Formula, Symmetry, Case, Theory, Remark, Result
rhombohedral perovskite KNbO3, -, "Mg substitutional on Nb, 14.3% Mg-doped", LDA, -, calculated largest energy gap near the Fermi level 2.391 eV; calculated energy of the lowest unoccupied state relative to the highest occupied state 0.000 eV
ZrTi4Se10, P-3m1, -, r2SCAN+D3(BJ), -, density of electronic states g(E) within roughly 0.4 eV on either side of the Fermi level 0.290 states/eV per atom
Be-Hf compound Be2Hf, P6/mmm, "(11-20) surface plane, film thickness 7.5 Å", LDA, -, electron work function 4.44 eV
Co6NiAgCu4, Cm, -, PBEsol, -, excess enthalpy over a mechanical mixture of Amm2 Co3AgCu2 and Amm2 Co3NiCu2 11.92 meV per atom; isotropic Poisson ratio (VRH) 0.323; isotropic aggregate VP 5.559 km s⁻¹; polycrystalline transverse sound velocity 2.844 km s⁻¹; Debye characteristic temperature from elastic data 422.6 K
Hf-Fe-Pt compound Hf4FePt, P4/mcc, "Os substitutional on Fe, 1-in-4 replacement", PBEsol, -, substitution energy E_sub -0.29 eV
Mn-Rh-Pt compound MnRh3Pt, P21/m, "(0 1 0) surface plane, film thickness 3.8 Å", PBEsol, not the ground state, density of electronic states g(E) within roughly 0.2 eV on either side of the Fermi level 1.627 states/eV per atom; spin polarization around the Fermi energy 9.37 %; largest on-site spin moment 3.788 μB
Hf2TiPt9, P4/mmm, "neutral Ti-on-Hf antisite, 24-atom cell, from the pure elements", r2SCAN, -, formation enthalpy 0.98 eV
Cs4TeHI, I4mm, -, PBEsol, -, unit-cell parameter a 5.639 Å; c-axis lattice parameter 19.88 Å; volumetric mass density 4.136 g/cm3; average nearest-neighbour interatomic distance 3.299 Å; minimum nearest-neighbour distance 2.905 Å
Rb2AuCuTe2, -, "(100) film, about 8 Å thick (on the ordered crystal's own axes), with Cs for the outermost Rb", PBEsol, doubtful, geometric thickness (center to center of the outermost atoms) 4.606 Å
Zr2TiGeO8, I-4, "Ga substituting for Ge, 1 in 4", PBEsol, "doubtful: the moment doesn't fit the electron count, so bands are partly filled on this k-mesh", total magnetic moment per cell 0.550 μB; largest on-site spin moment 0.032 μB
niobium tungsten platinum silicide NbW2Pt2Si6, Cm, -, r2SCAN, -, density of electronic states g(E) within roughly 0.4 eV on either side of the Fermi level 0.416 states/eV per atom; G_VRH 72.50 GPa; polycrystalline Young's modulus (Hill) 193.8 GPa; isotropic Poisson ratio (VRH) 0.336; isotropic aggregate VP 5.262 km s⁻¹; polycrystalline transverse sound velocity 2.613 km s⁻¹
niobium tungsten oxide NbWO4, I41md, "(1 1 0) surface plane, film thickness 9.8 Å", r2SCAN, -, density of electronic states g(E) within roughly 0.2 eV on either side of the Fermi level 0.252 states/eV per atom
potassium rhodium telluride KRhTe2, R-3m, "Pb substitutional on Rh, 1-in-7 replacement", r2SCAN+rVV10, -, calculated largest energy gap near the Fermi level 0.473 eV; calculated energy of the lowest unoccupied state relative to the highest occupied state 0.000 eV
PbGeTeO6, P312, "vanadium substitutional on Te, 1-in-6 replacement", r2SCAN, -, calculated largest energy gap near the Fermi level 1.599 eV; calculated energy of the lowest unoccupied state relative to the highest occupied state 0.000 eV
magnesium nickel silicide MgNiSi, Pnma, "(0 1 0) surface plane, film thickness 5.9 Å", HSE06, -, density of electronic states g(E) within roughly 0.2 eV on either side of the Fermi level 0.286 states/eV per atom
Ru-Ir compound RuIr3, P-6m2, "Cu substitutional on Ir (next to 12 Ir), 1-in-27 replacement", r2SCAN, doubtful, substitution energy E_sub 0.30 eV